Simulation summary

displacement of 3 H$_{2}$O from aqueous [Ni(H$_{2}$O)$_{6}$]²⁺ by C$_{6}$H$_{5}$O$_{7}$³⁻ to form [Ni(C$_{6}$H$_{5}$O$_{7}$)(H$_{2}$O)$_{3}$]⁻, ligand, in any protonation state: citrate / ωB97M-V/C-PCM//B3LYP-D4 with no outer waters (remark: the same calculation in ωB97M-V/SMD missed its lab check) / base-10 logarithm of the binding constant K at 25 °C 31.5
gaseous [CuH]2, name: copper monohydride dimer / ωB97X-D3(BJ) / least positive Hirshfeld partial charge among the copper atoms 0.08 e / max. Hirshfeld charge on one Cu atom 0.37 e / least positive Hirshfeld partial charge among the hydrogen atoms -0.27 e / max. Hirshfeld charge on one H atom -0.18 e
bare Ir(111), surface Ir atom (bonded to 9 Ir, and to C and Al of the adsorbate; 0.2 Å above the adsorbate-free surface's top heavy atom; one of 2 alike) beside intact adsorbed AlEt3, coverage 0.98 per nm² / r²SCAN+rVV10 (remark: partly dissociated, with a bond stretched by over 18%) / shortest Ir–Ir bond length 2.68 angstrom / length of the longest iridium–iridium bond 2.85 angstrom / length of the Ir-C bond to the adsorbed species 2.19 angstrom / length of the Ir-Al bond to the adsorbed species 2.53 angstrom
H-terminated Si(111) (one H per top-layer Si atom), C atom (in C2H5O2; bonded to 3 H and C) of reacted acetic acid (turned into C2H5O2 (with H from the slab, on Si)), coverage 0.87 per nm² / r²SCAN+rVV10 (remark: other products may be lower) / bonded C–H distance 1.09 angstrom / C-C bond distance 1.51 angstrom / height along the surface normal, measured from the adsorbate-free slab's topmost heavy atom 4.0 angstrom
a-InGaO (In:Ga = 2:1), O atom (of a hydroxyl; neighbours Ga at 1.94 Å (which has 5 O), In at 2.33 Å (6 O), In at 2.62 Å (4 O); H at 1.012 Å; 1.01 Å from the defect) at interstitial H (charge -1; as a hydroxyl; nearest metals Ga at 2.4 Å, In at 2.5 Å, Ga at 2.6 Å, In at 2.6 Å and In at 2.7 Å) / r2SCAN (remark: such values missed their lab check; a learned potential made the glass; metals trap two of the electrons, and in HSE06 such forms are almost never as stable as charge +1) / C_Q(¹⁷O) 4.66 MHz / EFG asymmetry parameter η 0.34
glassy In$_{2}$O$_{3}$, O atom (neighbours In at 2.07 Å (which has 6 O), In at 2.24 Å (6 O), In at 2.25 Å (6 O), In at 2.28 Å (6 O)), defect-free, quenched sample 4, 1 eV broadening, energy scale calibrated to ZnO's measured peak / r²SCAN with half a core hole (remark: not checked against measurements; a learned potential made the glass) / O K-edge XAS peak cross-section (1st of 3 peaks) 1.48 Mb / X-ray absorption cross-section σ at the 2nd of 3 O K-edge peaks 0.86 Mb / oxygen K-edge X-ray absorption cross section at peak 3 of 3 0.43 Mb
CsCl-type RhAl(110) with one surface Al vacancy per cell, 100 Å² surface cell / PBEsol + Boltzmann transport (remark: the same calculation in r2SCAN missed its lab check on pure metals; a wider cell would probably scatter more) / 1 − p, with p the Fuchs specularity parameter (0 for specular reflection) 0.285 / Δρ·d per surface, thick-film limit, averaged over current directions 7.89 μΩ cm nm / (ρ − ρ$_{bulk}$)·d per surface of a thick film, current parallel to [001] 9.02 μΩ cm nm / (ρ − ρ$_{bulk}$)·d per surface of a thick film, current parallel to [1$\bar{1}$0] 6.73 μΩ cm nm / effective diffuse-scattering area per defect 18.3 Å² / added resistivity × thickness versus the clean surface, scaled to one defect per nm² 5.08 μΩ cm nm
non-crystalline In–Ga–Zn oxide with [In]:[Ga]:[Zn] = 2:2:1, O atom (bonded to 2 In and 1 Ga; 2.90 Å from the defect) at interstitial H (charge -1; as H on metal; nearest metals Ga at 1.5 Å, Ga at 2.5 Å, In at 2.6 Å, In at 3.0 Å and In at 3.1 Å) / r2SCAN (remark: such values missed their lab check; a learned potential made the glass; usually not the lowest form at this charge; includes a lasting rearrangement of the glass) / C_Q(¹⁷O) 5.12 MHz / EFG asymmetry parameter η 0.69
oxygen vacancy complexed with NH in the vicinity of the SiO$_{2}$/InGaZnO$_{4}$ interface (both amorphous, model 2), 1.3 Å into the amorphous InGaZnO4 from interface 2 / r2SCAN (remark: one site in one model; a lower structure may be missing; the passivant doesn't stay bonded at the defect; includes a wider rearrangement of the stack; an unsure charge correction; not checked against measurements) / NH binding energy E$_{b}$ (free-radical reference, E$_{F}$ at the a-InGaZnO$_{4}$ VBM, positive = bound) 2.33 eV
interstitial Mo in borosilicate glass at 4 B : 15 Si, Fermi level at mid-gap / r²SCAN+rVV10 on r²SCAN geometries (remark: not checked against measurements; the glass is a bond-switching model) / stable charge state q 1 e
outward diffusion of H at the Cu(110) surface, 1.8 H atoms/nm², from its most stable site up to 2.15 Å deep to that on the surface, no tunneling / RPBE + harmonic transition-state theory on rescaled rev-vdW-DF2 geometries and vibrations / log₁₀(k/s⁻¹) at 200 °C 8.7 / log₁₀(k/s⁻¹) at 300 °C 9.4 / log₁₀(k/s⁻¹) at 400 °C 10.0
F_O in amorphous In-Ga-Zn-O (In:Ga:Zn = 2:1:1), at an O site originally bonded to Ga at 1.84 Å, Zn at 1.86 Å, In at 2.14 Å, Fermi level at the conduction band minimum, against ½F2 and ½O2 / r2SCAN (remark: a learned potential made the glass; not checked against measurements; one site in one model; in a larger cell the conduction band may take its electrons; includes a lasting rearrangement of the glass) / E$_{f}$ (q = -1) 0.64 eV